Rb2CdHf3O8 [R3m, rhombohedral]
functional: r2SCAN meta-GGA
mean Bader charge (Rb): 0.87 e
mean Bader charge (Cd): 1.28 e
mean Bader charge (Hf): 2.67 e
mean Bader charge (O): -1.38 e

TlIn3F10 [Pmma]
functional: r2SCAN meta-GGA
mean Bader charge (Tl): 0.92 e
mean Bader charge (In): 2.24 e
mean Bader charge (F): -0.76 e

Mg7Al [I4/mmm, tetragonal]
functional: r2SCAN meta-GGA
mean Bader charge (Mg): 0.56 e
mean Bader charge (Al): -3.94 e

Pt2Ag5 [C2/m]
functional: r2SCAN meta-GGA
mean Bader charge (Pt): -0.38 e
mean Bader charge (Ag): 0.15 e

Sc8As3PTe4 [R-3m, rhombohedral]
functional: r2SCAN meta-GGA
mean Bader charge (Sc): 1.62 e
mean Bader charge (As): -1.88 e
mean Bader charge (P): -2.01 e
mean Bader charge (Te): -1.32 e

Ca3Ga4Ge2 [P-62m]
functional: r2SCAN meta-GGA
mean Bader charge (Ca): 1.35 e
mean Bader charge (Ga): -0.34 e
mean Bader charge (Ge): -1.34 e

Hf6MoAl [I4/mmm, tetragonal]
functional: r2SCAN meta-GGA
mean Bader charge (Hf): 0.40 e
mean Bader charge (Mo): -1.43 e
mean Bader charge (Al): -0.83 e

MnMoO3(SeO3)·H2O [P-1, triclinic]
functional: r²SCAN+U
mean Bader charge (Mn): 1.64 e
mean Bader charge (Mo): 2.83 e
mean Bader charge (H): 0.65 e
mean Bader charge (Se): 2.09 e
mean Bader charge (O): -1.12 e

antimonic oxide [Pbam, orthorhombic]
functional: r2SCAN meta-GGA
mean Bader charge (Sb): 3.20 e
mean Bader charge (O): -1.28 e

Sr2Pd3 [Immm, orthorhombic]
functional: r2SCAN meta-GGA
mean Bader charge (Sr): 1.33 e
mean Bader charge (Pd): -0.88 e

Ag4F3 [Amm2, orthorhombic]
functional: r2SCAN meta-GGA
mean Bader charge (Ag): 0.54 e
mean Bader charge (F): -0.73 e

Y3Ir2PtZn3 [P-62m, hexagonal]
functional: r2SCAN meta-GGA
mean Bader charge (Y): 1.71 e
mean Bader charge (Ir): -1.92 e
mean Bader charge (Pt): -1.52 e
mean Bader charge (Zn): 0.07 e